Calculated properties

Task: estimate the r2SCAN+rVV10 result for the reaction Mo(NtBu)2(NMe2)* + H2 → MoH(NtBu)(NHtBu)(NMe2)* on amorphous Si3N4 with 4.3 NH2 and 4.3 NH per nm², carrying the product of N-H* + Mo(NtBu)2(NMe2)2 → N-Mo(NtBu)2(NMe2)* + HNMe2 (2.33 nm² cell) (remark: one patch of a glass that a learned potential made; the slab has a lower form).
Answer: dTS(H–N) of the bond formed in the reaction 1.31 Å, dTS(Mo–H) of the bond formed in the reaction 2.07 Å, transition-state distance of the cleaved H-H bond 1.07 Å and lower bound on the imaginary frequency along the reaction coordinate at the transition state 1403 cm⁻¹

Task: estimate the r2SCAN+rVV10 result for the reaction O-H* + SiMe2(tBu)(NMe2) → O-SiMe2(tBu)* + HNMe2 (SiMe2(tBu)(NMe2) = (tert-butyl)(dimethylamino)dimethylsilane) on amorphous SiO2 with 4.1×10¹⁴ OH/cm² (1.45 nm² cell) (remark: one patch of a glass that a learned potential made; the slab has a lower form).
Answer: dTS(H–N) of the bond formed in the reaction 1.04 Å, dTS(Si–O) of the bond formed in the reaction 2.39 Å, O–H separation at the saddle point for the bond that breaks 1.69 Å, Si–N separation at the saddle point for the bond that breaks 1.92 Å, lower bound on the imaginary frequency along the reaction coordinate at the transition state 88 cm⁻¹ and zero-point energy correction to the transition-state energy relative to the separated reactants 0.15 eV